First-principles data

FeNiSb6 [Pn-3] / DFT-r2SCAN / D$_{calc}$ 7.46 g/cm³ / decomposition energy ΔE$_d$ (compound minus competing phases) -10 meV per atom / cohesive energy E$_c$ 3.16 eV atom⁻¹ / N(E$_F$) 0.00 per eV per atom [measured: Fe0.5Ni0.5Sb3 (alloy, CoAs3 type, Im-3): density = 7.411 g/cm³ (powder, directly measured, not X-ray density)]
ordered Ca$_2$Ge$_{0.5}$Si$_{0.5}$ [Pmc2$_1$, orthorhombic] / r²SCAN+rVV10 / V/N 27.3 Å³/atom
Ti$_{36}$SnSi$_{17}$N$_{18}$ [P-6m2, hexagonal] / DFT-r2SCAN / net magnetization 0.00 μ_B/atom
Heusler LiNi$_2$Ge [Fm-3m, cubic] / DFT-r2SCAN (remark: the magnetic order is undecided) / net magnetization 0.06 μ_B/atom
InGa$_2$Al$_3$As$_6$ [C222, orthorhombic] / DFT-r2SCAN / formation enthalpy -0.52 eV atom⁻¹
KPb$_{12}$MoS$_{14}$(2-1-13) [R-3, rhombohedral] / r²SCAN+rVV10 / surface formation energy 0.44 J/m²
K$_2$Sc$_9$Te$_{10}$ [P-3m1, trigonal] / r²SCAN+rVV10 / V/N 28.0 Å³/atom
Ag$_3$F$_4$ [R-3m, rhombohedral] / r²SCAN+rVV10 / formation enthalpy -1.22 eV atom⁻¹